DFT results

With r2SCAN, we obtain for Ga₄Mn₄NiPd₁₉ (I4/mmm) a density of states within about 0.4 eV of the Fermi level of 0.563 states/eV per atom, a spin polarisation near the Fermi level of -24.44 % and a largest spin moment on one atom of 4.245 μB.